Simulation summary

compound, space group, functional, reflectance (450 nm) [%], reflectance (550 nm) [%], reflectance (633 nm) [%], reflectance (650 nm) [%]
HfFeSi2, Pnma, r2SCAN, 49, 55, 57, 57